DFT results

Within ωB97X-D3(BJ), gaseous PHEt⁻ (singlet, anion of: ethylhydridophosphorus) is found to have a P-H distance (center to ligand) of 1.433 Å, a P-C distance (center to ligand) of 1.884 Å and a C-P-H angle of 95 degrees. Within RPBE//rev-vdW-DF2, the bond scission of adsorbed SiHI that gives SiH* and I* on copper (111) (remark: not checked against measurements) is found to have a reaction energy (each species adsorbed separately) of -0.33 eV. Within RPBE on r2SCAN+rVV10 geometries, one Co atom on free-standing monolayer h-BN with a single B vacancy (remark: not checked against measurements; assumes that the spin changes freely; leaving the opening costs more) is found to have a barrier to pass through the sheet from where it lands of 1.15 eV. Ga on Si's site next to interstitial F in diamond cubic Si [Fd-3m] (charge 0, atom: Ga with 1 F at 1.99 Å and 3 Si at 2.35 to 2.36 Å, part of the defect) was studied in PBEsol ΔSCF on r2SCAN geometries (remark: such values missed their lab check, which had only other elements; one k-point can split like atoms by about 0.3 eV), where its core-level Ga 2p binding-energy shift (relative to Ga on Si's site at charge -1) equals 0.93 eV. Within RPBE//r2SCAN+rVV10, the etch step (*Ge)2(*GeBr)GeBr + HBr(g) → (*Ge)2GeBr2 + *GeHBr (HBr breaking the Ge-Ge dimer bond) on Ge(100)-(2×1), with one Br on each dimer atom (1.28 nm² cell) (remark: not checked against measurements) is found to have an adsorption energy before reaction (negative if bound) of 0.05 eV and a reaction energy (from the separated reactants to the product) of 1.40 eV. Within B2GP-PLYP-D3(BJ)//ωB97X-D3(BJ), gaseous IrOCl (name: chlorooxoiridium) (remark: not checked against measurements; a ground state's spin is unsure; spin-contaminated) is found to have an adiabatic electron affinity of 2.42 eV and an anion vertical detachment energy of 2.73 eV. Within r2SCAN + Boltzmann transport with a constant mean free path, LaPd2Si2 [I4/mmm] (r2SCAN structure) (remark: this method missed its lab check; the bands' parts of the mean Hall coefficient nearly cancel, so unequal scattering could change even its sign) is found to have an ordinary weak-field Hall coefficient at 295 K (negative if electron-like) (field along a) of 1.62 ×10⁻¹⁰ m³/C, an ordinary weak-field Hall coefficient at 295 K (negative if electron-like) (field along c) of -1.48 ×10⁻¹⁰ m³/C and an ordinary weak-field Hall coefficient at 295 K (negative if electron-like) (averaged over directions) of 0.584 ×10⁻¹⁰ m³/C. Within HSE06 ΔSCF on r2SCAN geometries, N on O's site next to a vacancy of O in monoclinic HfO2 [P21/c] (charge +1, on the O site with 3 Hf at 2.04 to 2.14 Å and the O site with 4 Hf at 2.14 to 2.25 Å, atom: O with 4 Hf at 2.02 to 2.29 Å, 4.1 Å from the defect) (remark: such values missed their lab check) is found to have a core-level O 1s binding-energy shift (relative to the same site in the perfect crystal) of 0.60 eV and a core-level O 1s binding-energy shift (relative to the mean over O's sites in the perfect crystal) of 0.86 eV. Vacancy-mediated migration of silver in titanium nitride (TiN) [Fm-3m] (replacing nitrogen, with a nitrogen-site vacancy as its partner) was studied in PBEsol on r2SCAN geometries (remark: not checked against measurements; activation energies built on it missed their lab check), where its migration barrier (in all three dimensions) equals 3.55 eV and its top of the highest hop in which the guest moves (above the lowest guest-vacancy pair) equals 2.00 eV. wurtzite ZnO with Li on 16.7% of the cation sites and Sc on 16.7% of the cation sites (stress-free, one quasi-random Zn32Li8Sc8O48 cell) was studied in r2SCAN+rVV10 (remark: not checked against measurements), where its static permittivity perpendicular to c (at fixed strain) equals 9.01 and its static permittivity along c (at fixed strain) equals 13.44. the gas-phase dissociation HfCp(OMe) → HfCp + OCH3 was studied in ωB97M-V//ωB97X-D3(BJ) (remark: not checked against measurements; spin-contaminated), where its bond dissociation energy at 0 K equals 5.26 eV. Within r²SCAN, the 15 O atoms (those within 4 Å of the defect) at an O vacancy holding two H (charge 0; as two H on metals; the missing O was bonded to 1 In and 3 Zn; nearest metals Zn at 2.0 Å, Zn at 2.1 Å, In at 2.4 Å, Zn at 2.6 Å and Zn at 2.6 Å) in amorphous oxide of In and Zn in the atomic ratio 1:5 (remark: not checked against measurements; a learned potential made the glass) is found to have a mean initial-state O 1s binding-energy shift (relative to the same atoms without the defect) of -0.01 eV. LuRu3B2 [P6/mmm] (r2SCAN structure) was studied in r²SCAN, where its product ρλ of resistivity and mean free path (constant mean free path, along a) equals 13.3 ×10⁻¹⁶ Ω m², its product ρλ of resistivity and mean free path (constant mean free path, along c) equals 8.41 ×10⁻¹⁶ Ω m² and its product ρλ of resistivity and mean free path (constant mean free path, from the conductivity's mean over directions) equals 11.1 ×10⁻¹⁶ Ω m². InGaZnO4 (R3m) with [Nb_Zn] = 7.7×10²⁰ cm⁻³ (6.25% of all Zn sites) (ordered uncharged dopants in a crystal with separate gallium and zinc layers, r2SCAN-optimized lattice of the undoped material, spin-orbit effects ignored) was studied in LAK on r2SCAN geometries (remark: the same calculation in HSE06 missed its lab check; dopant states pin the Fermi level, so the carrier count is an estimate), where its optical effective mass along c (undoped host with as many electrons in rigid bands) equals 0.440 m_e and its optical effective mass perpendicular to c (undoped host with as many electrons in rigid bands) equals 0.419 m_e. Within LAK on r2SCAN geometries, an O atom (bonded to 2 In and 2 Zn; 2.77 Å from the defect) at an O vacancy (charge 0; the missing O was bonded to 1 In, 1 Ga and 1 Zn; nearest metals Ga at 1.4 Å, In at 1.8 Å, Zn at 2.5 Å, In at 3.5 Å and In at 3.5 Å) in amorphous In-Ga-Zn oxide (In:Ga:Zn = 1:1:4) (remark: such values missed their lab check; a learned potential made the glass) is found to have a quadrupole coupling C_Q of ¹⁷O of 2.99 MHz. Within rev-vdW-DF2, the band of the umbrella of CH3 bonded to Ga (2 modes per cell) at the reacting site after the step O-H* + GaMe3 → O-GaMe2* + CH4 on α-cristobalite SiO2(101) with 4.9 single silanols per nm² (1.6 nm² cell) (remark: such values missed their lab check in r2SCAN+rVV10; the product may have lower forms) is found to have a harmonic wavenumber (intensity-weighted mean) of 1198 cm-1.